Simulation summary

optB88-vdW//rev-vdW-DF2 predicts that the decomposition of surface-bound (CH₃)₂NNH₂ to surface-bound CH₃N(CH₂)NH₂ and H on Mo(110) with 3.6 coadsorbed PF₃ per nm² (1.12 nm² surface supercell) (remark: the same calculation in rev-vdW-DF2 missed its lab check on clean surfaces' barriers; any barrier to entering the layer is left out) has an energy of the transition state relative to the gas-phase reactant of -1.61 eV. r²SCAN+rVV10//rev-vdW-DF2 predicts that the decomposition of CH₃CH₂I* to CH₃CHI* + H* on the (0001) surface of ruthenium precovered with ethylbenzene at 1.3 molecules per square nanometer (1.59 nm² cell, PhEt: ethylbenzene) (remark: the same calculation in rev-vdW-DF2 missed its lab check on clean surfaces' barriers; any barrier to entering the layer is left out; further bonds break past the saddle; the top lies below the separated reactants or products) has an energy of the transition state relative to the gas-phase reactant of -0.49 eV.